First-principles data

HSE06 predicts that Nb2Co in I4/mcm, No. 140 has a lowest optical phonon frequency at Γ (imaginary shown as negative) of 135.0 cm-1.

optPBE-vdW predicts that ZrTa2C in Cmmm (-1% biaxial strain in the (001) plane) has a lowest optical phonon frequency at Γ (imaginary shown as negative) of 104.4 cm-1.